monoclinic HfO2 (P2_1/c, No. 14), (Cu_i–Sc_Hf) defect complex, charge +1, spin 1/2, about C1 symmetry, nucleus: O with 1 Cu at 1.93 Å and 3 Hf at 2.15 to 2.21 Å, 1.93 Å from the atom with the most spin | DD-PBE0 on HSE06 geometries | isotropic ¹⁷O hyperfine coupling a: -40.0 MHz | axial ¹⁷O hyperfine coupling b (A∥ = a + 2b): -16.1 MHz | quadrupole coupling eQVzz/h of ¹⁷O: -3.19 MHz | net spin on the atom (in its Voronoi cell): 0.089 electrons
baddeleyite (O2Zr), (Sr_Zr–Ge_Zr) defect complex, charge -1, spin 1/2, about C1 symmetry, nucleus: O with 1 Ge at 1.85 Å, 1 O at 2.12 Å, 1 Zr at 2.17 Å and 1 Sr at 2.54 Å, 2.12 Å from the atom with the most spin | PBEsol on HSE06 geometries (remark: this charge is never the stable one) | isotropic ¹⁷O hyperfine coupling a: -44.9 MHz | axial ¹⁷O hyperfine coupling b (A∥ = a + 2b): -68.8 MHz | quadrupole coupling eQVzz/h of ¹⁷O: 7.18 MHz | net spin on the atom (in its Voronoi cell): 0.441 electrons
theta-Al2O3 (C2/m), F on O's site next to interstitial H, charge +1, spin 1/2, on the O site with 3 Al at a mean 1.83 Å, about C1 symmetry, nucleus: O with 4 Al at 1.77 to 2.00 Å, 2.25 Å from the atom with the most spin | DD-PBE0 on HSE06 geometries (remark: this charge is never the stable one) | isotropic ¹⁷O hyperfine coupling a: -28.8 MHz | axial ¹⁷O hyperfine coupling b (A∥ = a + 2b): -5.95 MHz | quadrupole coupling eQVzz/h of ¹⁷O: -0.84 MHz | net spin on the atom (in its Voronoi cell): 0.033 electrons
ordered Hf0.5Zr0.5O2 (Pc, No. 7), (V_O–Y_Zr) defect complex, polar orthorhombic phase, Hf and Zr in alternate (001) planes, charge +2, spin 1/2, on the O site with 1 Hf and 2 Zr at a mean 2.11 Å, about C1 symmetry, nucleus: O with 2 Hf at 2.06 to 2.34 Å, 1 Zr at 2.18 Å and 1 O at 2.30 Å, 2.3 Å from the atom with the most spin | r2SCAN on HSE06 geometries (remark: in a test radical the isotropic part was over 25% off the all-electron value) | isotropic ¹⁷O hyperfine coupling a: -61.6 MHz | axial ¹⁷O hyperfine coupling b (A∥ = a + 2b): -60.0 MHz